{"compound": "bare θ-TaN(0001), ending in Ta", "system": "surface Ta atom (bonded to 3 N, and to 2 Cl of the adsorbate; level with the adsorbate-free surface's top heavy atom) beside reacted MoO2Cl2 (split into ClMo (on Ta), 2 × O (on Ta) and Cl (on Ta)), coverage 1.12 per nm²", "method": "RPBE ΔSCF on r2SCAN+rVV10 geometries", "remark": "its lab check passed, but had no case like this; the surface is metastable, as it has a lower form; other products may be lower", "Ta 4f7/2 CLS relative to the substrate component [eV]": -0.35}
{"compound": "pristine GaAs (110) facet", "system": "surface As atom (bonded to 2 Ga and As; 1.0 Å above the adsorbate-free surface's top heavy atom) beside reacted N2O (split into N2 (with no bond to the surface) and O (on Ga)), adsorption density 0.74 nm⁻²", "method": "HSE06 ΔSCF on r2SCAN+rVV10 geometries", "remark": "its lab check passed, but had no case like this; its calibration, in a metal, may not carry over; other products may be lower", "EB(As 3d5/2) (adsorbate-free surface E_vac = 0, calibrated to one experimental line) [eV]": 45.76}
{"compound": "ZrO2 (Pca2₁) doped with Sn at 6.25% of the cation sublattice", "system": "film orientation (001), biaxial strain 0%, alloy model: one Zr30Sn2O64 SQS, domain state: single, tensor axes: 1 = long axis, 3 = P direction from the fluorite reference", "method": "r2SCAN", "remark": "not checked against measurements", "piezoelectric modulus e33 [C/m²]": -2.01, "piezoelectric modulus e31 [C/m²]": -2.94, "piezoelectric modulus e32 [C/m²]": -2.28, "piezoelectric modulus e15 [C/m²]": -0.43, "piezoelectric modulus e24 [C/m²]": 0.60}
{"compound": "Bi/Sc co-doped CaTiO3 perovskite (1 Bi replacing Ca and 1 Sc replacing Ti per 8 f.u.)", "system": "one special quasirandom structure, stress-free, space group P1, pseudo-cubic axes ordered a ≤ b ≤ c", "method": "PBEsol", "remark": "not checked against measurements; the perovskite cell's tilts and polarity may come from its cation order; functionals disagree on how polar it is; the cell is polar, so this may be a frozen ferroelectric's response; includes local shifts around the defects", "ionic dipole moment per unit volume from formal charges [μC/cm2]": 12.9}
{"compound": "hydroxylated rutile SnO2 (110) surface with terminal and bridging OH densities of 4.7 and 4.7 nm⁻² respectively", "system": "reaction O-H* + O-SnI3* → (O)2SnI2* + HI (later ligand exchange; following O-H* + SnI4 → O-SnI3* + HI; the grafted Sn is bonded to one O and one OH of the surface), surface cell area 1.29 nm²", "method": "RPBE//r2SCAN+rVV10", "remark": "not checked against measurements; sensitive to the slab's thickness", "ΔE_rxn (separated products) [eV]": 0.88, "reaction energy with products still adsorbed [eV]": 1.07, "desorption energy of the gaseous product [eV]": -0.19}
{"compound": "a shorted capacitor of tetragonal (P4mm) BaTiO3 (001) between Rh(001) electrodes", "system": "17 cation planes thick, ending in TiO2, fcc Rh strained to fit the film, abrupt single-domain model", "method": "PBEsol in Quantum ESPRESSO on r2SCAN+rVV10 geometries", "remark": "not checked against measurements; carriers spilled into the film in r2SCAN+rVV10, so barriers and fields reflect a pinned band edge, not the interface", "internal electric field along the film normal (positive along the polarization) [MV/cm]": -1.7}
{"compound": "O-vacancy defect near the interface between Al2O3 and GaN(0001)", "system": "2.9 Å into the amorphous Al2O3 from interface 2, the N face, (000-1), of GaN against Al2O3, total charge +1, reaction: H in the O vacancy → the vacancy + H on a nearby anion", "method": "HISS", "remark": "one path at one site in one model; the products have a lower arrangement; not checked against measurements", "energy of the transition state relative to the final state [eV]": 0.62, "energy difference between final and initial states, E_f − Ei [eV]": 2.02}
{"compound": "•Ga≡N3 defect near the interface of SiO2 on polar-face GaN", "system": "0.7 Å into the GaN from interface 1, the Ga face, (0001), of GaN against SiO2, total charge 0, reaction: among the atoms of Ga-F + H2O, a step that breaks Ga-F, Ga-O and Ga-O and forms Ga-O, Ga-O and Ga-F", "method": "HISS", "remark": "one path at one site in one model; a more direct path may be much lower; not checked against measurements", "activation energy of the forward reaction [eV]": 0.27, "energy of the transition state relative to the final state [eV]": 1.76}
{"compound": "near-interface O vacancy at SiO2 on fully relaxed Si0.25Ge0.75(001)", "system": "d = 0.5 Å from interface 2 into a-SiO2, local coordination 2 × Si", "method": "HSE06", "remark": "one site in one model; shallow levels aren't counted", "charge state stable throughout the band gap of Si0.25Ge0.75 [e]": 0.00}
{"compound": "wurtzite ZnO", "space_group": "P63mc", "system": "N on O's site next to S on O's site, charge +2, spin 1/2, about C1 symmetry, nucleus: Zn with 3 O at 1.91 to 1.95 Å and 1 S at 2.38 Å, 3.3 Å from the atom with the most spin", "method": "HSE06", "⁶⁷Zn electric quadrupole coupling e²qQ/h [MHz]": 35.8, "ηQ": 0.10, "site spin magnetisation (Voronoi-cell integration) [electrons]": 0.023, "s-projected spin magnetization within the atom's PAW sphere [electrons]": -0.001, "integrated p spin density inside the atomic PAW sphere [electrons]": 0.007, "d-projected spin magnetization within the atom's PAW sphere [electrons]": 0.011}
{"compound": "the gas-phase abstraction Rh(EtCp)(chd) + CH3 → Rh(cyclo[C(CHCH3)CHCHCHCH])(chd) + CH4", "system": "chd: 1,3-cyclohexadiene", "method": "transition-state theory with Eckart tunneling on PW6B95-D3(BJ)//ωB97X-D3(BJ)", "remark": "not checked against measurements", "log₁₀[k∞(100 °C)/(cm³ molec⁻¹ s⁻¹)]": -16.3, "log₁₀[k∞(200 °C)/(cm³ molec⁻¹ s⁻¹)]": -15.7, "log₁₀[k∞(300 °C)/(cm³ molec⁻¹ s⁻¹)]": -15.3, "log₁₀[k∞(400 °C)/(cm³ molec⁻¹ s⁻¹)]": -14.9}
{"compound": "amorphous gallium zinc oxide with an atomic Ga:Zn ratio of 2:1", "system": "O atom (bonded to 2 Ga and 1 Zn at 1.88 to 1.93 Å), non-defective cell, melt-quench realization 7", "method": "r2SCAN", "remark": "such values missed their lab check; a learned potential made the glass", "¹⁷O NMR quadrupolar coupling parameter C_Q [MHz]": 5.68, "asymmetry parameter η of the electric field gradient tensor": 0.44}